First-principles data

HISS run on Ca₆S₅Se (space group C2/m, no. 12), uniaxial [100] strain of -1% finished: calculated band gap = 3.75 eV
PBEsol+DMFT run on Fe₅Hf (space group F4̄3m, no. 216), at p = 2.5 GPa finished: largest lasting moment of a d shell in the paramagnet = 2.477 μB, largest instantaneous moment of a d shell = 2.739 μB
optPBE-vdW run on Sb₄Se₃ (space group R3̄m, no. 166), +2% strain along [11̄00], no Poisson relaxation finished: energy relative to the unstrained cell = 2.711 meV/atom, uniaxial stress, positive in tension = 1.483 GPa
PET-OMAD-S (machine-learned potential) run on SeTeZn₂ (space group P3m1, no. 156) finished: bulk modulus = 55 GPa
HSE06+D3(BJ) run on CdI2-type hafnium disulfide, uniaxial [112̄0] strain of -4.5% finished: calculated smallest direct gap = 2.372 eV
EAM (force field) run on Mo₆Ta₂Ti (space group P3̄1m, no. 162) finished: volume = 16.3 Å³ per atom
DFT-PBEsol run on SrCdOSe (space group P63mc) finished: bulk modulus = 57 GPa
DFT-r2SCAN run on AgBi₂CuS₂Te₂ (space group C2, no. 5) finished: density = 6.309 g/cm³, mean distance to the nearest neighbour = 2.519 Å, lattice constant a = 8.418 Å, lattice constant b = 11.83 Å, lattice constant c = 6.242 Å, β of the conventional cell = 129.7 °